| Crystal | Space group | Case | Method | Remark | Result |
|---|---|---|---|---|---|
| 2H-MoS2 | P63/mmc | C on S's site next to a vacancy of S, 2H polytype, at the measured lattice, charge 0, atom: Mo with 1 C at 1.96 Å and 4 S at 2.38 Å, 2.0 Å from the defect | HSE06 ΔSCF on r²SCAN geometries | such values missed their lab check, which had only other elements | core-level Mo 3d binding-energy shift (relative to the perfect crystal) -0.15 eV |
| Mo(110)/a-SiO₂/Mo(110) stack with 1.8 extra O atoms per nm² | - | Mo atom (bonded to 1 O at 2.31 Å, 10 Mo at 2.56 to 3.30 Å and 1 Si at 2.80 Å; 3.9 Å from the defect's centre; 0.3 Å outside the electrode's outer plane) at Cl on O's site (2.0 Å into the amorphous SiO2 from the electrode's outer plane) in a stack | LAK ΔSCF on r²SCAN geometries | atoms' shifts narrowly missed their lab check; one small model of the interface; the stack has a lower, rebuilt form; includes a wider rearrangement of the stack; atoms move off their sites | core-level Mo 3d binding-energy shift (relative to the same atom without the defect) 0.11 eV |